Simulation summary

Al4 In1 P5 (I-4) by DFT-r2SCAN => lowest optical phonon at the zone centre (negative if imaginary) 115.3 cm⁻¹, mean lattice thermal conductivity at 300 K 29.27 W/(m K), lattice thermal conductivity across the c axis at 300 K 29.83 W/(m K), lattice thermal conductivity along the c axis at 300 K 28.15 W/(m K), mean lattice thermal conductivity at 300 K with a single isotope of each element 29.32 W/(m K)
F5 Pd1 Rb2 (P4/mmm) by SevenNet-l3i5 (machine-learned potential) => lowest optical phonon at the zone centre (negative if imaginary) 42.40 cm⁻¹
Sn2 Zn1 (Fm-3m) by PET-OMat-S (machine-learned potential) => lowest optical phonon at the zone centre (negative if imaginary) 64.62 cm⁻¹
Al2 As2 Ga1 Sb1 (Imm2) by BEEF-vdW => lowest optical phonon at the zone centre (negative if imaginary) 70.13 cm⁻¹
thortveitite-type Sc2Ge2O7 (C2/m), -0.75% biaxial strain in the (100) plane by DFT-r2SCAN => lowest optical phonon at the zone centre (negative if imaginary) 23.11 cm⁻¹
Al4 Sr1 Zn3 (P4/mmm) by PET-MAD-S 1.6 (machine-learned potential) => lowest optical phonon at the zone centre (negative if imaginary) 88.48 cm⁻¹
MgHg3RhNi (C2/m) by DFT-HSE06 => lowest optical phonon at the zone centre (negative if imaginary) 29.91 cm⁻¹
Al1 Hf1 Ni1 Ru1 (F-43m) by DFT (LDA) => lowest optical phonon at the zone centre (negative if imaginary) 191.8 cm⁻¹